Simulation summary

B3LYP predicts that monoclinic In2GaAl5N8 (Cm) has a computed widest band gap in the vicinity of the Fermi level of 3.621 eV and a computed HOMO-LUMO energy gap ΔE_HL of 3.621 eV.
DFT-PBEsol predicts that zirconium on the lanthanum site in monoclinic Na2LaBiTe4 (P2/m) (on 1 of 4 sublattice sites) (remark: doubtful: the moment doesn't fit the electron count, so bands are partly filled on this k-mesh) has a net μ_spin per cell of 0.667 Bohr magnetons and a largest on-site spin moment of 0.347 Bohr magnetons.
PET-MAD-S 1.6 (machine-learned potential) gives tetragonal barium aluminum sulfide (P4/nbm) a mean atomic volume of 25.8 Å³/atom.
DFT-PBEsol gives tetragonal CsCuF3 (I4/mcm) a formation energy of -2.06 eV/atom.